Calculations on Sc4ZrN4 (scandium zirconium nitride) [I4/m] with isotropic Eliashberg theory in PBEsol yield a superconducting temperature by isotropic Eliashberg theory of 0.0 K. Calculations on TiNb2C2 (titanium niobium carbide) [C2/c] with isotropic Eliashberg theory in r2SCAN yield a superconducting temperature by isotropic Eliashberg theory of 5.5 K.